compound, case, method, remark, result
Cl in place of one W atom 2.2 Å below the W(110) surface, -, rev-vdW-DF2, this method missed its lab check on pure metals, "Cl-for-W substitutional energy with μ(Cl) = E(HCl, gas) − ½E(H2, gas) and μ(W) = E(solid W) per atom 4.50 eV; impurity segregation energy, E(this site) − E(same site type 4.4 Å deep) -0.21 eV"
P_Ti defect 0.8 Å beneath the Si/Ti-terminated (210) surface of TiSi, "axes b < c < a, P relaxes off the site", BEEF-vdW on rescaled rev-vdW-DF2 geometries, the same calculation in rev-vdW-DF2 missed its lab check on pure metals, "energy change on replacing one titanium atom with phosphorus drawn from gaseous PH3 less 3/2 H2, the removed atom going to solid titanium 2.35 eV; impurity segregation energy, E(this site) − E(same site type 5.1 Å deep) -1.06 eV"
Cu in place of one Ni atom in the top plane of the ferromagnetic Ni(100) surface, -, rev-vdW-DF2, this method missed its lab check on pure metals, "E_sub (Cu from Cu(s), Ni to FM Ni(s)) -0.19 eV; impurity segregation energy, E(this site) − E(same site type 5.2 Å deep) -0.33 eV"
Ga in place of one Mo atom 0.6 Å below the Si-terminated Mo3Si(110) surface, -, r2SCAN+rVV10 on rescaled rev-vdW-DF2 geometries, the same calculation in rev-vdW-DF2 missed its lab check on pure metals, "energy change on replacing one molybdenum atom with gallium drawn from gaseous GaH3 less 3/2 H2, the removed atom going to solid molybdenum -0.77 eV; impurity segregation energy, E(this site) − E(same site type 4.1 Å deep) -0.74 eV"
Cu at an Ta site in a-Cu50Ta50, arithmetic mean over sites, PBEsol on r2SCAN geometries, not checked against measurements; a learned potential made the glass; only 2 sites gave a value, E_sub with μ_Cu and μ_Ta set to the bulk elements 0.47 eV
substitutional Cu atom in the topmost atomic layer of the stepped Ru(10-15) surface, -, rev-vdW-DF2, this method missed its lab check on pure metals, "formation energy of substitutional Cu on the Ru site (referenced to the elemental solids) -0.34 eV; impurity segregation energy, E(this site) − E(same site type 3.9 Å deep) -1.18 eV"
C_Rh defect 4.3 Å beneath the Al/Rh-terminated (110) surface of RhAl, structural relaxation displaces carbon from the site, rev-vdW-DF2, this method missed its lab check on pure metals, formation energy of substitutional C at the Rh site with respect to CH4(g) − 2 H2(g) and Rh(s) 6.51 eV
F in place of one Ni atom 2.1 Å below the Al/Ni-terminated NiAl(110) surface, -, BEEF-vdW on rescaled rev-vdW-DF2 geometries, the same calculation in rev-vdW-DF2 missed its lab check on pure metals, "substitution energy with F referenced to HF(g) − ½ H2(g) and Ni to ferromagnetic bulk Ni 1.80 eV; impurity segregation energy, E(this site) − E(same site type 4.2 Å deep) -0.09 eV"
Cu in place of one Ru atom 4.3 Å below the Al-terminated RuAl(100) surface, -, RPBE on rescaled rev-vdW-DF2 geometries, the same calculation in rev-vdW-DF2 missed its lab check on pure metals, formation energy of substitutional Cu on the Ru site (referenced to the elemental solids) 0.20 eV
P in place of one Al atom in the top plane of the Al-terminated Al3Ti(110) surface, -, RPBE on rescaled rev-vdW-DF2 geometries, the same calculation in rev-vdW-DF2 missed its lab check on pure metals, "energy change on replacing one aluminum atom with phosphorus drawn from gaseous PH3 less 3/2 H2, the removed atom going to solid aluminum -0.76 eV; impurity segregation energy, E(this site) − E(same site type 5.4 Å deep) -0.70 eV"
single N_Al defect 5.3 Å beneath the Al-terminated Al3Ta(110) surface, structural relaxation displaces nitrogen from the site, r2SCAN+rVV10 on rescaled rev-vdW-DF2 geometries, the same calculation in rev-vdW-DF2 missed its lab check on pure metals, "energy change on replacing one aluminum atom with nitrogen drawn from gaseous NH3 less 3/2 H2, the removed atom going to solid aluminum 2.68 eV"
Mo substituting for one Ru atom at a depth of 0.2 Å in Ru/Si-terminated RuSi(110) (CsCl structure), -, RPBE on rescaled rev-vdW-DF2 geometries, the same calculation in rev-vdW-DF2 missed its lab check on pure metals, "formation energy of substitutional Mo on the Ru site (referenced to the elemental solids) 0.98 eV; impurity segregation energy, E(this site) − E(same site type 4.2 Å deep) -0.13 eV"
Ti_Si defect 2.5 Å beneath the Ni/Si-terminated (111) surface of NiSi, b < a < c setting, r2SCAN+rVV10 on rescaled rev-vdW-DF2 geometries, the same calculation in rev-vdW-DF2 missed its lab check on pure metals, "formation energy of substitutional Ti on the Si site (referenced to the elemental solids) 0.27 eV; impurity segregation energy, E(this site) − E(same site type 4.9 Å deep) -0.25 eV"
single iodine atom substituted into the niobium lattice 2.2 Å beneath the (110) face, -, BEEF-vdW on rescaled rev-vdW-DF2 geometries, the same calculation in rev-vdW-DF2 missed its lab check on pure metals, "I-for-Nb substitutional energy with μ(I) = E(HI, gas) − ½E(H2, gas) and μ(Nb) = E(solid Nb) per atom 1.86 eV; impurity segregation energy, E(this site) − E(same site type 4.6 Å deep) 0.62 eV"
Al in place of one Si atom 3.8 Å below the Co/Si-terminated CoSi2(110) surface, -, BEEF-vdW on rescaled rev-vdW-DF2 geometries, the same calculation in rev-vdW-DF2 missed its lab check on pure metals, formation energy of substitutional Al on the Si site (referenced to the elemental solids) 0.03 eV
F in place of one Ti atom 1.3 Å below the Si-terminated C49-TiSi2(021) surface, "axes a < c < b, F relaxes off the site", rev-vdW-DF2, "this method missed its lab check on pure metals; the real surface would probably be partly covered by its own adatoms; a host atom moved far off its site; metastable, as the impurity lies lower away from the site", "F-for-Ti substitutional energy with μ(F) = E(HF, gas) − ½E(H2, gas) and μ(Ti) = E(solid Ti) per atom 2.35 eV; impurity segregation energy, E(this site) − E(same site type 4.5 Å deep) -1.65 eV"